{"formula": "clean surface of amorphous HfO₂", "case": "ligand transfer O* + TiF4 → O-TiF3* + F*, which hands F to a top Hf atom (originally bonded to 5 O), cell area 1.19 nm²", "xc": "r2SCAN+rVV10", "remark": "one patch of a glass that a learned potential made", "ZPE(TS) − ZPE(separated reactants) [eV]": 0.04, "ZPE(product) − ZPE(separated reactants) [eV]": 0.05}
{"formula": "otherwise Cl-covered Si(001)-2×1", "case": "reaction SiHCl3(g) → SiCl3* + H* (dissociative adsorption) at the two atoms of one dimer (bare Si and bare Si), 2.36 nm² cell", "xc": "r2SCAN+rVV10", "remark": "its k-points omit Γ, so the gap may be too wide", "slab HOMO energy vs. vacuum before reaction [eV]": -6.06, "energy of the slab's lowest unoccupied state relative to the vacuum level before reaction [eV]": -4.90}
{"formula": "amorphous SiOₓ with x = 1.75 (modelled as Si40O70)", "case": "reaction Si-Si + HF → Si-F + H-Si of one molecule with one Si-Si bond, at one 2.35 Å bond picked for a low product, with the attacked Si bonded to 3 O and 1 Si, and the leaving Si to 3 O and 1 Si at angles of 106°, 111° and 113° to the bond", "xc": "r2SCAN+rVV10", "remark": "the glass is a bond-switching model", "ZPE correction to the energy of the reactant complex (relative to the isolated molecule and pristine glass) [eV]": 0.07, "ΔE_ZPE for the reaction (starting from the free gas and the empty glass) [eV]": 0.07}
{"formula": "charge-compensated Ca-doped tetragonal HfO₂ (P42/nmc) with Ca on 3.12% of cation sites and vacancies on 1.56% of O sites", "case": "Hf₃₁CaO₆₃ SQS supercell, one configuration, matched to the polar phase's (111) plane at +1% biaxial strain, own lowest-energy orientation", "xc": "DFT (LDA)", "remark": "the same calculation in r2SCAN+rVV10 missed its lab check; the tetragonal cell is distorted, and is tetragonal only on average", "average low-frequency dielectric constant at constant strain": 26.8, "clamped out-of-plane static dielectric constant, with the fourfold axis tilted about 55° from the normal": 25.4, "lowest principal static κ at fixed strain": 20.7, "ε_2^S (static, ε_1^S ≤ ε_2^S ≤ ε_3^S, principal values)": 27.9, "largest eigenvalue of the static dielectric tensor at fixed strain": 31.9}
{"formula": "manganese at the coincidence-lattice interface of iridium (111) with the titanium-terminated (111) face of TiN", "case": "1.02 nm² of interface per solute atom, surface cell ratio 16:13, relative rotation 13.9°, residual TiN strain 0.8% / 0.8%", "xc": "RPBE", "remark": "the same calculation in r2SCAN missed its lab check; an idealized interface, with no sites tried inside the TiN; the conductor would break within itself first", "Rice-Wang change in work of separation per solute atom, solute on the TiN fracture surface (negative if embrittling) [eV]": 1.30}
{"formula": "BH adsorbed on W(110)", "xc": "rev-vdW-DF2", "remark": "this method missed its lab check", "reaction energy of formation from gaseous BH₃ and gaseous H₂ [eV]": -1.94}
{"formula": "clean Rh(111) surface", "case": "Si atom (bonded to 2 N and 2 C) of intact adsorbed SiMe2(NMe2)2, surface concentration Γ = 1.01 nm⁻²", "xc": "PBEsol ΔSCF on r2SCAN+rVV10 geometries", "remark": "its lab check passed, but had no case like this; the hole is probably overscreened in this small cell", "Si 2p3/2 binding energy (referenced to the Fermi level, calibrated to one measured line) [eV]": 101.70}
{"formula": "layered hexagonal AlN alloyed with Ca and Hf (12.5% and 12.5% of the cation sublattice, respectively), flat layers imposed", "case": "fully relaxed, single Al₃₆Ca₆Hf₆N₄₈ SQS", "xc": "r2SCAN+rVV10", "effective coordination number of N": 4.2, "average bond length of N [Å]": 1.994}